Calculated properties

GdMnSb2O8 (P2, No. 3) by HISS -> net magnetization 0.9 μB per atom
BaIn2Sb (P4mm), Ge substituting for In, 1 in 16 by MACE-MPA-0 (machine-learned potential) -> energy of substitution 0.5 eV
CmO2 (Fm-3m), F substituting for O, 1 in 16 by DFT-PBEsol -> total spin moment per cell 49 μ_B, largest atomic spin magnetic moment 5.783 μ_B
MgCd2Te3 (P3m1), Cl substituting for Te (site 3 of 6), 1 in 18 by DFT-PBEsol -> computed maximum bandgap in the neighbourhood of the Fermi energy 0.824 eV, computed HOMO-LUMO gap 0.000 eV
BaAuSn (P63/mmc, No. 194), substitutional Bi impurity at the Sn site (Bi_Sn), on 1 of 8 sublattice sites by DFT-HSE06 (remark: doubtful: it includes the strain energy of another functional's geometry) -> energy of substitution -0.6 eV
Ge3N4 (P31c, No. 159), substitutional Rh impurity at the Ge site (Rh_Ge) (site 2 of 2), on 1 of 12 sublattice sites by DFT (LDA) (remark: doubtful: it includes the strain energy of another functional's geometry) -> energy of substitution 4.3 eV
Zr2Sn (P63/mmc, No. 194) by DFT-PBEsol (remark: doubtful) -> density of states N(E) averaged over approximately E_F ± 0.2 eV 0.392 states/eV per atom
LaInAl (P31m), neutral Al interstitial, 27-atom cell by OFR2 (remark: doubtful: the cells may differ in a second way, such as a distortion that only some of them made, so their differences needn't come from the stated change) -> density of states N(E) averaged over approximately E_F ± 0.4 eV 0.454 states/eV per atom
KTlCdSnTe4 (I222, No. 23), (010) face, 8.4 Å thick layer by HISS (remark: doubtful: it includes the strain energy of another functional's geometry) -> surface energy 0.1 J/m²
Ti4Ni3PtGe4 (P-43m, No. 215) by SevenNet-0 (machine-learned potential) -> E_f -0.7 eV/atom
AgAuPdSn (P3m1, No. 156), (11-20) face, 4.6 Å thick layer by DFT-r2SCAN -> average distance from each atom to its closest neighbor 2.698 Å, distance between the top and bottom atomic planes of the slab 3.636 Å, closest atom–atom distance 2.627 Å
BaNi2Si (R-3m), (11-20) surface, 12.0 Å film by N12 (remark: doubtful: it includes the strain energy of another functional's geometry) -> surface energy 1.2 J/m²
Ba2CuZn (P63/mmc), (10-11) surface, 11.2 Å film by DFT-PBEsol -> work function 2.3 eV
CoNiCu2 (P3m1), (11-20) surface, 5.0 Å film by DFT-r2SCAN -> density of states N(E) averaged over approximately E_F ± 0.2 eV 0.645 states/eV per atom, spin polarisation near the Fermi level -43.34 %, largest atomic spin magnetic moment 2.082 μ_B
NbWO4 (I41md), (110) surface, 9.8 Å film by HISS (remark: doubtful: it includes the strain energy of another functional's geometry) -> surface energy 1.1 J/m²
Sr2In2Al (C2/m, No. 12) by DFT-PBEsol -> E_f -0.4 eV/atom
ScAuAg (P4/mmm, No. 123) by DFT-HSE06 -> density of states N(E) averaged over approximately E_F ± 0.2 eV 0.275 states/eV per atom
Sr3Al2Ge2, (010)-cut slab, thickness ≈ 7 Å, Sn substituted for the outermost Al by DFT-PBEsol -> density of states N(E) averaged over approximately E_F ± 0.2 eV 0.785 states/eV per atom
Au12CuIn3 (P4/mmm, No. 123), neutral vacancy on the In sublattice (V_In) (site 2 of 2), 32-atom supercell, referenced to the pure elements by DFT-PBEsol -> formation energy E_f 0.9 eV
Al2In2PAsSb2 (Amm2, No. 38) by r2SCANh -> mean atomic volume 28 Å³ per atom
Sc3Se (Cmcm, No. 63) by DFT-r2SCAN -> density of states N(E) averaged over approximately E_F ± 0.4 eV 0.928 states/eV per atom, G_VRH 43.63 GPa, Young's modulus (Voigt–Reuss–Hill average) 109.0 GPa, VRH Poisson's ratio 0.249, polycrystalline longitudinal sound velocity 5.598 km s⁻¹, transverse wave speed c_T in a polycrystalline solid 3.235 km s⁻¹
Nb2Mn3Al (P63/mmc, No. 194) by MS1 -> density of states N(E) averaged over approximately E_F ± 0.4 eV 0.871 states/eV per atom, spin polarisation near the Fermi level 21.41 %, largest atomic spin magnetic moment 1.328 μ_B
TlCuS (P4/nmm, No. 129), 2D sheet, number of layers: 2 by GW (G0W0@PBEsol) -> computed E_g 0.9 eV
Sr3Au4Cu2 (C2/m, No. 12) by DFT (LDA) -> density of states N(E) averaged over approximately E_F ± 0.4 eV 0.385 states/eV per atom